Within LDA, In8P7As [Cm] (remark: doubtful: it includes the strain energy of another functional's geometry) is found to have an energy of formation of -0.2 eV/atom.

Within GGA-PBE, spinel Co2CuO4 (biaxially strained by -0.8% in the (001) plane) is found to have a net moment of 0.1 μB/atom.